First-principles data

compound & symmetry & functional & absorption cross section per particle volume (C$_{abs}$/V) for a small sphere immersed in water, 400 to 700 nm [μm²/μm³] & absorption cross section per particle volume (C$_{abs}$/V) for a small sphere immersed in water, 700 to 1350 nm [μm²/μm³] \\
\hline
MgTi2Pd8 & C2/m & r2SCAN meta-GGA & 11 & 4.0 \\